Q: What does r²SCAN give for Cl at the fcc Ir Σ9 (114)[1-10] symmetric tilt GB (one solute atom per 1.25 nm²) (remark: this method missed its lab check)?
A: The lowest segregation energy, referenced to a substitutional site in bulk Ir (negative values favour segregation) is -2.15 eV.